orthorhombic RuTa$_{4}$W$_{3}$ (Pmmm), neutral V$_{\mathrm{W}}$ (site 2 of 2), 32-atom cell, from the pure elements by DFT (PBEsol) -> formation energy E$_{f}$ 3.03 eV
LaPdGe2 (Cmcm) by PBEsol+DMFT -> highest long-lived on-site d-electron moment in the paramagnetic (PM) phase 0.011 μB, maximum equal-time d-shell moment 0.782 μB, quasi-particle mass in units of the bare band mass 1.008
Zr2MoRh (Fm-3m), neutral zirconium-on-rhodium antisite (ZrRh), 32 atoms per supercell, pure elements as reference by MACE-MPA-0 (machine-learned potential) -> formation energy E$_{f}$ 2.36 eV
orthorhombic Cd$_{3}$SSe$_{3}$Zn (Amm2) by WC -> theoretical band gap 0.44 eV